Compound, Space group, Case, Theory, Remark, Result, measured
C4H6N4O3S2, P-1, -1.5% equibiaxial strain in (100), r2SCAN+D4, doubtful, direction-averaged hole mass mh (harmonic mean) 6.037 m0, -
Ti3MoSi4, Pm, -1.5% equibiaxial strain in (001), SevenNet-l3i5 (machine-learned potential), -, volume per atom 14.6 Å3/atom, -
Ir4SiGe, Pmn2_1, "[100], [001] shear strain component = +3.6%", HSE06, -, "near-Fermi-level density of states (DOS, window half-width ≈ 0.4 eV) 0.345 states/eV per atom; energy difference ΔE with respect to the unstrained lattice 6.769 meV/atom; shear stress component 4.402 GPa", -
antifluorite K2OsBr6, -, +2% [111] uniaxial strain, MN15-L, "doubtful: the cells may be in different spin or electronic states, so their differences needn't come from the stated change", maximum local spin moment 1.775 μB, -
Mg2Co5O7, Imm2, -, PET-OMat-S (machine-learned potential), -, volume per atom 12.3 Å3/atom, -
Sr3Bi2Te6, R-3m, -, HSE06+D3, -, calculated minimum direct band gap 1.053 eV, -
MnCo2Sn, Fm-3m, +3% [110] uniaxial strain, PBEsol, -, "near-Fermi-level density of states (DOS, window half-width ≈ 0.2 eV) 0.340 states/eV per atom; average Fermi velocity 5.215 10⁵ m/s; spin polarization around the Fermi energy 78.51 %; maximum local spin moment 3.147 μB; E_MCA (positive: easy axis, negative: easy plane) 0.012 meV/atom; magnetocrystalline anisotropy energy density (positive for an easy axis) 0.153 MJ/m³", "unstrained MnCo2Sn (L2_1, Fm-3m): ordered moment = 3.6 μB (for Mn)"
AlNiO3, R3c, -, PBEsol+SOC, -, net magnetization 0.20 μ_B/atom, -
Ca2LaBiO6, C2/m, -, evGW0@r2SCAN, -, calculated band-gap energy 3.50 eV, -
GeSc2S2Te2, Pmm2, -, r2SCAN, -, crystal density 4.510 g cm⁻³; nearest-neighbor distance averaged over all atoms 2.582 Å; a 5.602 Å; b 5.691 Å; cell parameter along the c axis 11.13 Å; avg. 1NN shell distance (Sc site) 2.793 Å, -
CsVCl3, P6_3/mmc, -, M06-SX, "doubtful: the run may have ended in a false, metastable or unconverged electronic or spin state", maximum local spin moment 2.282 μB, "ordered moment = 1.9 μB (CsNiCl3 type, single crystal, for V, extrapolated to 0 K)"
Ga4N2PAs, Pmm2, -, SG4, doubtful: it includes the strain energy of another functional's geometry, formation energy from the elements 0.22 eV per atom, -